Simulation summary

F⁻-induced Si–N bond scission in the SiCN model cluster Si(CH₂SiH₃)(OH)₂-NHSiH₃ in water, 3 extra explicit H2O, [etchant] = 1 M, associative pathway
functional: PBE0-D3(BJ)/SMD//B3LYP-D4
remark: this method missed its lab check; in ωB97M-V/SMD it lies below a neighboring minimum, so is no barrier from that side
Gibbs energy of the third transition state relative to the separated reactants (Si-N breaks and H transfer, 25 °C): 62.4 kJ/mol